formula, space group, method, result
ZrNi₂Cu, Pmmn, DFT (r2SCAN), volume per atom 13.3 Å³/atom
Sr₂ZnAsP, Cmc2₁, r2SCAN+rVV10, energy above the convex hull 9 meV/atom; cohesion energy 3.57 eV/atom; ρ_calc 4.46 g/cm^3